Computed values

LaBN₂ (P2₁) by r2SCAN => E_f -1.5 eV per atom
K₇Cu₅Si₅H₁₀ (P321) by HSE06 => E_f 0.0 eV per atom
ordered BeSe₀.₅S₀.₅ (I-42d) by r2SCAN => E_f -1.1 eV per atom
Ca₃In₂O₄ (P-3m1) by r2SCAN => E_f -2.4 eV per atom